Within r²SCAN shifted to the HSE06 gap, Na₃AgHf₂Se₆ (C2/m) is found to have a refractive index at 589 nm (perpendicular to the ab plane) of 2.69, a refractive index at 589 nm (along b) of 3.13 and a refractive index at 589 nm (along a) of 3.18. Within hybrid DFT (HSE06), Rb₃ReBr₂F₆ (C2/m) is found to have a calculated least direct gap of 1.49 eV.